Simulation summary

## rhombohedral Ge5Sn (R32, #155)
PBE results
heat of formation: 0.3 eV atom⁻¹

## In3V3N8 (Pm)
PBE results
remark: doubtful
heat of formation: -0.2 eV atom⁻¹

## tetragonal Co2EuAs2 (I4/mmm, #139)
PBE results
heat of formation: -0.7 eV atom⁻¹

## orthorhombic ordered Sn0.5Ge0.5 (F222, #22)
PBE results
heat of formation: 0.2 eV atom⁻¹

## tetragonal Al2CoRu (P4/mmm, #123)
PBEsol results
heat of formation: -0.6 eV atom⁻¹

## orthorhombic InSc6YN8 (Pmm2, #25)
MACE-MPA-0 (machine-learned potential) results
heat of formation: -1.6 eV atom⁻¹

## trigonal InAuNi2Sb (P3m1, #156)
PBEsol results
heat of formation: -0.2 eV atom⁻¹

## orthorhombic AlGa3P2Sb2 (Pmm2, #25)
PBE results
heat of formation: -0.2 eV atom⁻¹

## hexagonal thorium monosilicide (P63/mmc, #194), started as wurtzite
optB88-vdW results
remark: doubtful: it includes the strain energy of another functional's geometry
heat of formation: -0.2 eV atom⁻¹
measured: ThSi (Pnma): formation enthalpy = -126 kJ/mol (298 K)

## hexagonal CoW6Mo (P-6m2, #187)
PBE results
remark: doubtful: it includes the strain energy of another functional's geometry
heat of formation: 0.5 eV atom⁻¹

## tetragonal NiK2Cl4 (P4/mmm, #123)
r2SCAN+rVV10 results
heat of formation: -1.7 eV atom⁻¹

## trigonal TiMoSe2Te2 (P3m1, #156)
r2SCAN+D3(BJ) results
heat of formation: -0.7 eV atom⁻¹

## MoCo2 (Fd-3m)
PET-OMat-S (machine-learned potential) results
heat of formation: 0.0 eV atom⁻¹

## cubic Sc2CdO4 (Fd-3m, #227)
r2SCAN results
remark: doubtful: it includes the strain energy of another functional's geometry
heat of formation: -3.1 eV atom⁻¹

## Pt2NiAg2Cu7 (Pmm2)
MACE-MPA-0 (machine-learned potential) results
heat of formation: 0.0 eV atom⁻¹

## orthorhombic SnTiBa2O6 (Pmm2, #25)
PBE results
heat of formation: -2.6 eV atom⁻¹